Compound & Symmetry & Case & Theory & Remark & Result \\
\hline
fluorinated monoclinic HfO2(-111), with 18.3 F per nm² & - & C atom (bonded to O and 2 C; one of 2 alike) of intact adsorbed hexafluoroacetylacetone (enol), coverage 0.76 per nm² & PBEsol ΔSCF on r2SCAN+rVV10 geometries & its lab check passed, but had no case like this; the surface is metastable, as it has a lower form; a bond of the surface opens & core-level C 1s binding energy (from the vacuum level of the adsorbate-free surface, calibrated to one measured line) 294.27 eV \\
polar orthorhombic (Pca21) ZrO2 with Al on 6.25% of the cation sites and W on 3.12% of the cation sites & - & stress-free, one quasi-random Zr29Al2WO64 cell, single domain, axis 1 the long one and 3 along the polarization as counted from fluorite & DFT (PBEsol) & not checked against measurements & elastic constant C44 71 GPa; elastic constant C55 55 GPa; elastic constant C66 95 GPa \\
layered hexagonal AlN alloyed with Zn and Si (8.33% and 8.33% of the cation sublattice, respectively), flat layers imposed & - & clamped to the wurtzite phase's (0001) plane at +2% biaxial strain, one quasi-random Al40Zn4Si4N48 cell & r2SCAN+rVV10 & not checked against measurements & lattice constant a 3.163 Å; lattice constant c 4.348 Å \\
indium gallium zinc oxide & R3m & Be_In, ordered model, charge -1, Be relaxed off the site, no free-carrier scattering, 1e20 defects/cm³, averaged over directions & r2SCAN + T-matrix and Boltzmann transport & this method missed its lab check on dopants that give free carriers; the defect's scattering is probably a little low; the real, disordered material conducts heat much less well; probably a little high, from the phonon mesh & reduction of the lattice thermal conductivity at 300 K 17 %; added thermal resistivity at 300 K 8.4 m K/kW \\
Al₇ScN₈ & Cm & Znᵢ, an ordered alloy & G₀W₀@r2SCAN + r2SCAN relaxation energies & a lower state may be missing; the host's gap may be too narrow; not converged with the cell's size; not checked against measurements & transition level above valence band (+2/0) 4.00 eV \\
NH₂/NH₃-terminated AlN(0001), with NH₂ on 3/4 and NH₃ on 1/4 of the topmost Al atoms & - & reaction N-H* + MoO2(acac)2 → N-MoO2(acac)* + Hacac (MoO2(acac)2 = bis(acetylacetonato)dioxomolybdenum), 1.00 nm² cell & ωB97M-V//r2SCAN+rVV10 & r2SCAN+rVV10 missed its lab check on barriers; a higher saddle may lie on the way; an unconfirmed saddle; the polar slab has an unscreened field & transition-state energy (relative to the separated reactants) 0.88 eV \\
a free-standing (001) film of 6 cation layers cut from monoclinic (P21/c) Hf0.5Zr0.5O2 & - & Hf and Zr in alternate planes, with 3 H2O taken up on each face per 27 Å² cell & LDA on r2SCAN+rVV10 geometries & not checked against measurements; some molecules are loosely bound and turn easily; sensitive to the arrangement of H & magnitude of the difference between its faces' vacuum levels 0.19 eV \\
bare CoSi₂(111) slab whose topmost trilayer is Si–Co–Si & - & surface Si atom (bonded to 3 Co and 3 Si, and to F of the adsorbate; level with the adsorbate-free surface's top heavy atom; one of 3 alike) beside reacted WF6 (split into F5W (on Co and Si) and F (on Si)), coverage 0.91 per nm² & r2SCAN ΔSCF on r2SCAN+rVV10 geometries & its lab check passed, but had no case like this; other products may be lower & core-level Si 2p3/2 binding energy (from the Fermi level, calibrated to one measured line) 100.03 eV; core-level Si 2p3/2 binding-energy shift (relative to the substrate's own line) 0.64 eV; initial-state part of the Si 2p3/2 shift (relative to the substrate's own line) 0.49 eV; final-state (screening) part of the Si 2p3/2 shift (relative to the substrate's own line) 0.15 eV \\
gas-phase reaction SnH3(NHMe) → SnH4 + HN=CH2 & - & - & ωB97M-V//PBE0-D3(BJ) & not checked against measurements & activation enthalpy at 298 K (one step) 270.6 kJ/mol; Gibbs energy of activation at 298 K and 1 bar (one step) 275 kJ/mol; Gibbs energy of activation at 500 K and 1 bar (one step) 277 kJ/mol; Gibbs energy of activation at 700 K and 1 bar (one step) 279 kJ/mol \\
extra Li atom in fluorosilicate glass (SiOF) with 7% F & - & charge +1, mean over cells & r2SCAN meta-GGA & not checked against measurements; the glass is a bond-switching model & barrier to migrate 10 Å from its lowest site 0.68 eV \\
AlCl2I adsorbed on Al/Ir-terminated IrAl(110) & - & - & optB88-vdW//rev-vdW-DF2 & the same calculation in rev-vdW-DF2 missed its lab check & adsorption energy (negative if bound) -2.64 eV; formation energy (against Al(s), HCl(g), HI(g) and H2(g)) -5.81 eV \\
the Al adatom on Al/Au-terminated P21/m AuAl(10-1) & - & ideal cut, lowest-energy termination, cell with β = 92° & r2SCAN meta-GGA & this method missed its lab check on pure metals' adatoms; may depend on the cell's size; this ideal face wouldn't be stable in equilibrium & migration barrier (along [010]) 0.15 eV \\